## MnNF (space group Pmn21), +1% uniaxial strain along [001]
DFT-PBEsol results
DOS near EF (about ±0.4 eV): 0.544 states/eV per atom
spin polarization P close to the Fermi level: -33.73 %
maximum spin magnetic moment on a single atom: 2.913 μB
total energy per atom referenced to zero strain: 0.177 meV per atom
uniaxial stress (tension positive): 0.746 GPa

## NiCo₂FeB₄ (space group Pm), (010)-plane biaxial strain: +2%, cell clamped out of plane
DFT (LDA) results
remark: doubtful
DOS near EF (about ±0.2 eV): 0.286 states/eV per atom